DFT results

free-standing HfO2 slab (parent phase: monoclinic P21/c, orientation: (001), cation layers: 6), 2×1 cell, bare, doped with 1 Al for Hf and 1 interstitial H per 53 Å² cell, dopants in the second cation layer
functional: PBEsol on r²SCAN+rVV10 geometries
remark: not checked against measurements
solution energy E_sol of Al from corundum and H2O, with release of monoclinic HfO2: 0.494 eV per Al
Δ(E_vac,near − E_vac,far) on doping (faces near to and far from the dopants): -0.25 eV